DFT results

At the r²SCAN+rVV10 level, Cs2S8O25 (P1) shows a density ρ of 2.57 g/cc, a formation energy with respect to competing phases of 27 meV per atom and an atomization energy per atom of 4.16 eV atom⁻¹.
According to r²SCAN+rVV10, NaSi2(AsO4)3 (R-3) has a bulk modulus of 90 GPa.
According to r²SCANh, Ag2MoO5 (P-1) has a calculated band-gap energy of 0.75 eV.
According to HSE, CdIn3GeN5 (P2_1) has a calculated minimum direct energy gap of 1.16 eV and a bandgap calculated with spin–orbit coupling (SOC) of 1.16 eV.
At the r²SCAN level, HgCdSi2As4 (I-4) shows a cell volume per atom of 24.0 Å³ per atom.
According to r²SCAN, Hf3TaC4 (Cmmm) has a magnetization M of 0.00 μ_B/atom.
According to r²SCAN, LiMg2AlS4 (Pmn2_1) has a bulk modulus of 52 GPa.
According to r²SCAN+rVV10, Sc2SnTe (I4_1/amd) has a density ρ of 5.51 g/cc, a formation energy with respect to competing phases of 36 meV per atom, an atomization energy per atom of 4.64 eV atom⁻¹ and a density of states at the Fermi level of 0.18 per eV per atom.
According to r²SCAN+U, PtTiCl6 (I4_122) has a cell volume per atom of 35.6 Å³ per atom.
At the GGA-PBEsol level, Ca5Ga2HI (I4/mcm) shows a G of 21 GPa and an elastic modulus (E) of 51 GPa.
At the r²SCAN+rVV10 level, the (103) surface plane of PdAg2 (I4/mmm) shows a vacuum work function of 4.74 eV.
At the r²SCAN level, In3Ga2Al4As9 (Imm2) shows a cell volume per atom of 24.5 Å³ per atom.
At the r²SCAN level, the (111) surface of Zn8Be8Ge15RuN32 (P-4) (remark: may be polar) shows a γ_surf of 2.36 J/m2.
At the r²SCAN level, Ni3Cr2Te4 (P4_2/m) shows a magnetization M of 0.00 μ_B/atom.
According to r²SCAN, Hg3ZnS4 (I-42m) has an optical dielectric constant calculated with r2SCAN of 8.89.
According to HSE, KCuSe (P6_3/mmc) has a calculated band-gap energy of 1.42 eV.
At the r²SCAN, with a core hole level, MnO2 (Pbca) (element: O) shows an average O 1s binding energy (core-hole method) of 528.28 eV and a site-to-site spread in O 1s binding energy (max − min) of 0.05 eV.
According to r²SCAN, FeCo4 (I4/m) has a formation energy per atom of -0.08 eV atom⁻¹.
At the r²SCAN level, the (210) surface plane of pyrochlore Gd2Ru2O7 (remark: may be polar) shows a γ_surf of 1.72 J/m2.
According to r²SCAN, LaHf2Ir2 (I4/mmm) has a bulk modulus of 138 GPa.
According to r²SCAN, α-Ag3VO4 has a G of 13 GPa and an elastic modulus (E) of 37 GPa.
According to r²SCAN, Sc2TaRe3 (R-3m) has a cell volume per atom of 17.9 Å³ per atom.
According to G0W0 with spin-orbit coupling, PbBe2Si2O7 (Pmn2_1) has a calculated band-gap energy of 6.12 eV.
According to r²SCAN, the (100) surface of ZrRuSb (F-43m) has a vacuum work function of 3.60 eV.
At the r²SCAN+rVV10 level, Na17Li3H2(CH3)2(CN2)8 (P1) shows a G of 21 GPa and an elastic modulus (E) of 52 GPa.
According to r²SCAN+rVV10, Sn3O4F4 (P2/c) has a formation energy per atom of -2.24 eV atom⁻¹.
At the G0W0 with spin-orbit coupling level, PbTeSe3 (R3c) shows a calculated band-gap energy of 1.06 eV.
According to r²SCAN+rVV10, Rb2BaO2 (R-3m) has a bulk modulus of 17 GPa.
At the r²SCAN level, HfMoC2 (R-3m) shows a magnetization M of 0.00 μ_B/atom.
According to r²SCAN, the (10-14) surface plane of NpHfC2 (R-3m) has a vacuum work function of 2.96 eV.
According to r²SCAN, the neutral Ag vacancy (VAg) in Zr5AgHg2 (P4_2/mcm) has a net magnetic moment of the vacancy supercell relative to the pristine supercell of 0.00 Bohr magnetons.
According to HSE, Pb2Y2O7 (Fd-3m) has a formation energy per atom of -2.12 eV atom⁻¹.